DFT results

HSE06 + transition-state theory with r²SCAN prefactors gives O-site vacancy in an amorphous InGaZnO<sub>4</sub> model cooled at 3 K/ps (N = 168 atoms, sample 4) (remark: a learned potential made the glass; not checked against measurements) an E<sub>a</sub> of defect diffusion in charge state +2, 100–400 °C of 2.19 eV and a lg(D<sub>0</sub> / cm² s⁻¹), charge state +2, Arrhenius fit over 100–400 °C of 0.3.